Simulation summary

Mg8SeTe7 [Fmm2], +1.5% biaxial strain in the (100) plane
functional: r2SCAN meta-GGA
average volume per atom: 33.2 A^3/atom

LiScSn2O6 [R3]
functional: N12-SX
average volume per atom: 11.5 A^3/atom